- BiPt2Te3 (space group P-3m1): r²SCAN+rVV10 B_0 62 GPa
- Rb8Na (space group I4/mmm): r²SCAN+rVV10 B_0 3 GPa
- Te7O6F30 (space group R-3): r²SCAN+rVV10 B_0 18 GPa
- Sc3NiC4 (space group Immm): DFT-r2SCAN B_0 185 GPa
- ZnIn2SnO6 (space group Ibca): r²SCAN+rVV10 B_0 175 GPa
- hexagonal GST-225: r²SCAN+rVV10 B_0 33 GPa; vs experiment: bulk modulus = 44 GPa (trigonal, 298 K, Birch-Murnaghan fit, K' fixed at 4, high-pressure X-ray diffraction)
- V2SnC MAX phase (space group P63/mmc), spin-restricted: DFT-r2SCAN B_0 150 GPa
- Ho2Al3Si2 (space group C2/m): DFT-r2SCAN B_0 95 GPa
- MnNi6Zn (space group P4/mmm): DFT-r2SCAN B_0 192 GPa
- Ta6Co16Si7 (space group Fm-3m): DFT-r2SCAN B_0 244 GPa
- Ba5P4 (space group Cmce): r²SCAN+rVV10 B_0 39 GPa
- Ba2PtSb2 (space group C2/m): DFT-PBEsol B_0 44 GPa
- Mn6Si2B (space group P-62m): DFT-r2SCAN B_0 133 GPa
- Ir3Si4 (space group Pnma): DFT-r2SCAN B_0 217 GPa
- LaY2Ir (space group Pnma): DFT-r2SCAN B_0 55 GPa
- FeCH3PO3·H2O (space group P21): r²SCAN+rVV10 B_0 24 GPa
- Mg14AlBi (space group P-6m2): DFT-r2SCAN B_0 42 GPa
- SrSeO4 (space group P21/c): DFT-r2SCAN B_0 61 GPa
- CaPtO3 (space group Cmcm): DFT-r2SCAN B_0 170 GPa
- Sc3TiO (space group Pm-3m): r²SCAN+rVV10 B_0 97 GPa
- Ge3Sb2O9 (space group P63/m): r²SCAN+rVV10 B_0 44 GPa
- Hg3Cd8TcTe12 (space group P1): r²SCAN+rVV10 B_0 43 GPa
- BaGeSi3O9 (space group P-6c2): r²SCAN+rVV10 B_0 139 GPa
- Ti3ON3 (space group I-43m): DFT-r2SCAN B_0 175 GPa
- Ba4Mn3O10 (space group Cmce): r²SCAN+U B_0 111 GPa
- stannite-type Cu2HgSnSe4: r²SCAN+rVV10 B_0 63 GPa
- Y5Sb3 (space group P63/mcm): r²SCAN+rVV10 B_0 72 GPa
- ScPt2In2 (space group P-3m1): r²SCAN+rVV10 B_0 132 GPa
- K3TeF7 (space group Cm): r²SCAN+rVV10 B_0 29 GPa
- La4Ru (space group I41/amd): r²SCAN+rVV10 B_0 33 GPa
- La2Pt7In12 (space group P-6): DFT-r2SCAN B_0 106 GPa
- PbMg7Ni16O32 (space group C2): r²SCAN+U B_0 165 GPa